{"compound": "Cs4Sn2BrCl3I4", "space_group": "No. 12", "method": "r²SCAN", "formation energy from the elements [eV/atom]": -1.61}
{"compound": "CuAuO2", "space_group": "P63/mmc", "system": "(10-10) surface, 12.9 Å film", "method": "GGA-PBEsol", "total magnetic moment per atom [μ_B/atom]": 0.00}
{"compound": "Ca2Y4HfTiP8", "space_group": "No. 12", "method": "GAM", "density of states within about 0.4 eV of the Fermi energy [states/eV per atom]": 0.197, "formation energy referenced to the P2/m phases of CaY2HfP4 and CaY2TiP4 [meV atom⁻¹]": 1.228}
{"compound": "Hg3STe2", "space_group": "No. 36", "method": "Stillinger-Weber (force field)", "atomic volume [Å3/atom]": 30.5}
{"compound": "TaMn3", "space_group": "P3m1", "system": "Mo substituting for Ta (next to 13 Mn and 3 Ta), 1 in 9", "method": "r²SCAN", "remark": "not the ground state; doubtful: it includes the strain energy of another functional's geometry", "substitutional energy [eV]": 0.72}
{"compound": "TaVSn2Se8", "space_group": "No. 2", "method": "r²SCAN+D3(BJ)-ATM", "remark": "doubtful: it includes the strain energy of another functional's geometry", "formation energy from the elements [eV/atom]": -0.63}
{"compound": "hexagonal YGaO3", "space_group": "P63cm", "system": "Sb substituting for Ga, 1 in 6", "method": "HSE12", "theoretical max. energy gap near E_F [eV]": 3.557, "theoretical energy gap between occupied and unoccupied states [eV]": 3.557}
{"compound": "SrSO2", "space_group": "No. 41", "method": "r²SCAN", "atomic volume [Å3/atom]": 16.4}